Calculations on YCuBC in P4/nmm with PBEsol (remark: without LO-TO splitting) yield a highest zone-center phonon frequency of 1224 cm⁻¹.
Calculations on VOCl2Br in C2/m with r2SCAN+D3(BJ) yield a volume of 21.3 Å³ per atom.
Calculations on In2Ga5N7 in I-4m2 with r2SCAN yield a formation energy of -0.45 eV per atom.
Calculations on LiNi2P2 in I4/mmm with optB88-vdW (remark: without LO-TO splitting) yield a highest zone-center phonon frequency of 463 cm⁻¹.